Simulation summary

1. HfSiO4 (P321, trigonal): DFT-PBEsol directional harmonic mean hole mass ⟨1/m_h*⟩⁻¹ 1.523 m0
2. WMoTe4 (P-6m2, hexagonal), +1.5% biaxial strain in the (0001) plane: WC directional harmonic mean hole mass ⟨1/m_h*⟩⁻¹ 1.211 m0
3. GaAlO3 (Cm): DFT-PBEsol directional harmonic mean hole mass ⟨1/m_h*⟩⁻¹ 3.464 m0
4. CsFeMo2O8 (P-3m1, trigonal): DFT-r2SCAN (remark: doubtful) directional harmonic mean hole mass ⟨1/m_h*⟩⁻¹ 2.515 m0
5. InAl2F9 (P4/mmm, tetragonal), at 6 GPa: DFT (LDA) directional harmonic mean hole mass ⟨1/m_h*⟩⁻¹ 2.676 m0
6. KAgO (I4/mmm, tetragonal): DFT-r2SCAN (remark: doubtful) directional harmonic mean hole mass ⟨1/m_h*⟩⁻¹ 3.245 m0
7. Ag3PS4 (Pmn21, orthorhombic): DFT-r2SCAN directional harmonic mean hole mass ⟨1/m_h*⟩⁻¹ 0.971 m0
8. MnTe (Cmc21), +1.5% uniaxial strain along [010]: DFT-r2SCAN directional harmonic mean hole mass ⟨1/m_h*⟩⁻¹ 0.935 m0, highest spin magnetic moment among all atomic sites 4.274 μB [lab value: MnTe (hexagonal, P63/mmc): hole mass = 0.47 m_e (5e+19 carriers per cm³, 77 to 240 K, p-type, from thermopower); unstrained MnTe (NiAs type, P63/mmc): ordered moment = 5 μB (for Mn)]